Simulation summary

ωB97M-V//ωB97X-D3(BJ) predicts that dissociative electron attachment to gas-phase SiF<sub>3</sub>(NH<sub>3</sub>) yielding F⁻ and SiF<sub>2</sub>(NH<sub>3</sub>) (remark: not checked against measurements) has a 0 K thermochemical limit for the reaction of 0.78 eV.
ωB97M-V//ωB97X-D3(BJ) gives the gas-phase dissociative ionization e⁻ + InCl3(NCMe) → InCl3⁺ + MeCN + 2 e⁻ (NCMe: acetonitrile) (remark: not checked against measurements) a 0 K thermochemical limit for the reaction of 11.95 eV.
CCSD(T)//ωB97X-D3(BJ) gives the gas-phase dissociative ionization e⁻ + Pt(PMe3) → Pt + PMe3⁺ + 2 e⁻ (remark: not checked against measurements; includes a large, rough spin-orbit shift; a ground state's spin is unsure) a 0 K thermochemical limit for the reaction of 11.19 eV.
PBE0-D3(BJ)//ωB97X-D3(BJ) gives the gas-phase reaction e + BH<sub>3</sub>(NH<sub>3</sub>) → NH<sub>3</sub>⁺ + BH<sub>3</sub> + 2e (remark: not checked against measurements) a 0 K thermochemical limit for the reaction of 11.30 eV.